Simulation summary

Q: What does hybrid DFT (HSE06) give for the point defect O_C in 3C-carborundum (in its lowest form at each charge) (remark: not checked against measurements)?
A: The transition level above the valence band top at a hydrostatic volume change of -1.5% (+2/+1) is 1.985 eV, the transition level above the valence band top at a hydrostatic volume change of +1.5% (+2/+1) is 1.965 eV, the transition level above the valence band top at -2% biaxial strain in the (001) plane in the most favourable orientation (+2/+1) is 1.883 eV, the transition level above the valence band top at +2% biaxial strain in the (001) plane in the most favourable orientation (+2/+1) is 1.786 eV, the transition level above the valence band top at -1% strain under uniaxial stress along [110] in the most favourable orientation (+2/+1) is 1.904 eV and the transition level above the valence band top at +1% strain under uniaxial stress along [110] in the most favourable orientation (+2/+1) is 1.924 eV.

Q: What does hybrid DFT (HSE06) give for the point defect Se_O in monoclinic hafnium dioxide (in its lowest form at each charge) (remark: the supercell may bias an open shell's anisotropy; not checked against measurements)?
A: The transition level above the valence band top at a hydrostatic volume change of -1.5% (0/-1) is 5.562 eV, the transition level above the valence band top at a hydrostatic volume change of +1.5% (0/-1) is 5.464 eV, the transition level above the valence band top at -2% biaxial strain in the (001) plane (0/-1) is 5.583 eV, the transition level above the valence band top at +2% biaxial strain in the (001) plane (0/-1) is 5.460 eV, the transition level above the valence band top at -1% strain under uniaxial stress along [100] (0/-1) is 5.562 eV and the transition level above the valence band top at +1% strain under uniaxial stress along [100] (0/-1) is 5.451 eV.

Task: estimate the hybrid DFT (HSE06) result for Sr on Ga's site in wurtzite GaN (P63mc) (in its lowest form at each charge) (remark: not checked against measurements).
Answer: transition level above the valence band top at a hydrostatic volume change of -1.5% (0/-1) 0.786 eV, transition level above the valence band top at a hydrostatic volume change of +1.5% (0/-1) 0.778 eV, transition level above the valence band top at -2% biaxial strain in the (001) plane (0/-1) 0.728 eV, transition level above the valence band top at +2% biaxial strain in the (001) plane (0/-1) 0.680 eV, transition level above the valence band top at -1% strain under uniaxial stress along [100] in the most favourable orientation (0/-1) 0.747 eV and transition level above the valence band top at +1% strain under uniaxial stress along [100] in the most favourable orientation (0/-1) 0.759 eV

Q: What does hybrid DFT (HSE06) give for the point defect Ni_Al in 2H-aluminium nitride (in its lowest form at each charge) (remark: not checked against measurements)?
A: The transition level above the valence band top at a hydrostatic volume change of -1.5% (-1/-2) is 4.810 eV, the transition level above the valence band top at a hydrostatic volume change of +1.5% (-1/-2) is 4.732 eV, the transition level above the valence band top at -2% biaxial strain in the (001) plane (-1/-2) is 4.984 eV, the transition level above the valence band top at +2% biaxial strain in the (001) plane (-1/-2) is 4.505 eV, the transition level above the valence band top at -1% strain under uniaxial stress along [100] in the most favourable orientation (-1/-2) is 4.827 eV and the transition level above the valence band top at +1% strain under uniaxial stress along [100] in the most favourable orientation (-1/-2) is 4.732 eV.

Q: What does hybrid DFT (HSE06) give for Ge on Ga's site next to interstitial O in beta-Ga2O3 (C2/m) (in its lowest form at each charge) (remark: the pair may not be bound; the supercell may bias an open shell's anisotropy; its two charges lie on unlike sites or axes; not checked against measurements)?
A: The transition level above the valence band top at a hydrostatic volume change of -1.5% (+2/+1) is 1.159 eV, the transition level above the valence band top at a hydrostatic volume change of +1.5% (+2/+1) is 1.224 eV, the transition level above the valence band top at -2% biaxial strain in the (001) plane (+2/+1) is 1.141 eV, the transition level above the valence band top at +2% biaxial strain in the (001) plane (+2/+1) is 1.118 eV, the transition level above the valence band top at -1% strain under uniaxial stress along [100] (+2/+1) is 1.150 eV and the transition level above the valence band top at +1% strain under uniaxial stress along [100] (+2/+1) is 1.230 eV.

Task: estimate the hybrid DFT (HSE06) result for the point defect Ge_Hf in hafnium zirconate (No. 7) (an ordered alloy, in its lowest form at each charge) (remark: not checked against measurements).
Answer: transition level above the valence band top at a hydrostatic volume change of -1.5% (0/-2) 4.023 eV, transition level above the valence band top at a hydrostatic volume change of +1.5% (0/-2) 3.814 eV, transition level above the valence band top at -2% biaxial strain in the (001) plane (0/-2) 4.104 eV, transition level above the valence band top at +2% biaxial strain in the (001) plane (0/-2) 3.782 eV, transition level above the valence band top at -1% strain under uniaxial stress along [100] (0/-2) 3.891 eV and transition level above the valence band top at +1% strain under uniaxial stress along [100] (0/-2) 3.935 eV